SbTe₂ (C2/m, #12), using the AsTe₂ cell parameters
functional: DFT-HSE06
computed bandgap: 0.00 eV

Mo₂NiGa intermetallic (F-43m, #216), using the Fe₂NiGa cell parameters
functional: DFT-r2SCAN
net magnetization: 0.23 μB/atom

MgCdPtO4 (Imma)
functional: DFT-PBEsol
formation enthalpy: -1.40 eV per atom

magnesium scandium tin nitride (MgSc₂SnN₄) (I-42m, #121)
functional: RPA@r²SCAN
formation enthalpy: -1.07 eV per atom

Mg₃YCu₄ intermetallic (P4/mmm, #123)
functional: PET-OMAD-S (machine-learned potential)
formation enthalpy: -0.09 eV per atom

scandium vanadium boride (ScVB₄) (P6/mmm, #191)
functional: r²SCAN+SOC
formation enthalpy: -0.89 eV per atom

radium cadmium antimonide (RaCd₂Sb₂) (P-3m1, #164)
functional: PET-MAD-S 1.6 (machine-learned potential)
remark: without LO-TO splitting
maximum zone-center phonon frequency (no LO-TO splitting): 144 1/cm

Al₅As₂P₃ (R3m, #160), under biaxial strain of +0.75% in the (0001) plane
functional: DD-r²SCANH
computed bandgap: 2.31 eV

AlB₆N₄P₃ (R3m, #160), under biaxial strain of +3% in the (0001) plane
functional: DFT-HSE06
computed bandgap: 0.94 eV

scandium copper oxide (ScCu₂O₄) (I4₁/a, #88)
functional: vdW-DF2
DOS within ~0.4 eV of EF: 0.491 states/eV per atom
largest local spin magnetic moment μ_spin: 0.001 μ_B

CsBiSTe (R3m, #160)
functional: GAM
volume: 38.4 Å³/atom

Mo₂Co₃Pt intermetallic (P-6m2, #187)
functional: MACE-MPA-0 (machine-learned potential)
bulk elastic modulus: 214 GPa

magnesium cadmium arsenide (MgCdAs₄) (P222₁, #17), (2,2) superlattice
functional: DFT-PBEsol
volume: 24.2 Å³/atom

ZrAuAl intermetallic (P6₃/mmc, #194)
functional: HSEsol
volume: 18.0 Å³/atom

tin germanide (SnGe₅) (P-4m2, #115)
functional: r²SCAN+rVV10
DOS within ~0.4 eV of EF: 0.043 states/eV per atom

lutetium cobalt hydride (LuCoH₆) (R-3m, #166), under biaxial strain of +1.5% in the (0001) plane
functional: DFT-r2SCAN
ε⊥ (normal to the (0001) plane): -0.780 %

Au₂ZrAl intermetallic (P4/mmm, #123)
functional: r²SCAN+D3(BJ)
formation enthalpy: -0.52 eV per atom

vanadium disulfide (VS₂) (P4₂/mnm, #136)
functional: PBEsol+DMFT
highest long-lived on-site d-electron moment in the paramagnetic (PM) phase: 0.446 μ_B
maximum instantaneous local moment of a d shell: 1.852 μ_B
m*/m_band: 1.397

beta-molybdenum disilicide (P6₂22, #180), under biaxial strain of -1.2% in the (10-10) plane
functional: BLYP
remark: doubtful: the gap is so narrow that the bands may be crossed or inverted
computed minimum direct band gap: 0.456 eV

Y₂Co₄AlGa₃ intermetallic (Amm2, #38)
functional: HSEsol
DOS within ~0.2 eV of EF: 0.368 states/eV per atom

L12 TiIr₃ (Pm-3m, #221)
functional: DFT (LDA)
wavenumber of the lowest-lying optical phonon at the Brillouin zone centre (negative if imaginary): 134.9 1/cm

InAlGa₂TeSe₃ (Cm, #8), under biaxial strain of -0.8% in the (100) plane
functional: HSE06+D3(BJ)
wavenumber of the lowest-lying optical phonon at the Brillouin zone centre (negative if imaginary): 47.59 1/cm

hafnium zirconium molybdenum selenide (Hf₂ZrMoSe₈) (C2/m, #12)
functional: vdW-DF-C09
remark: not the ground state
DOS within ~0.4 eV of EF: 0.428 states/eV per atom
spin polarization near EF: 24.52 %
largest local spin magnetic moment μ_spin: 1.132 μ_B

CuPdSn8 (C222)
functional: SevenNet-l3i5 (machine-learned potential)
formation enthalpy: -0.12 eV per atom

Y₂PdAg intermetallic (Fm-3m, #225)
functional: DFT-r2SCAN
volume: 22.6 Å³/atom

W₃TiRh₂ intermetallic (Fmm2, #42)
functional: r²SCAN+SOC
remark: doubtful: it includes the strain energy of another functional's geometry
formation enthalpy: 0.02 eV per atom

platinum sulfide (Pt₃S) (Cmcm, #63)
functional: BEEF-vdW
volume: 16.9 Å³/atom

CuAuAg4 (C2/m)
functional: DFT-PBEsol
computed bandgap: 0.00 eV

Hf₂Ta₂C₃N (Pmmm, #47)
functional: DFT (LDA)
volume: 11.2 Å³/atom

Al2Se3 (I41md)
functional: SevenNet-l3i5 (machine-learned potential)
formation enthalpy: -0.85 eV per atom
experiment: Al2Se3 (phase not stated): formation enthalpy = -542.7 kJ/mol, or -1.125 eV/atom (298 K)

zinc-blende cadmium(II) sulfide (F-43m, #216)
functional: DFT-PBEsol
computed bandgap: 1.01 eV
experiment: band gap = 2.42 eV (sphalerite, 298 K)

Cd₃ZnS₃Te (P3m1, #156)
functional: Stillinger-Weber (force field)
volume: 25.4 Å³/atom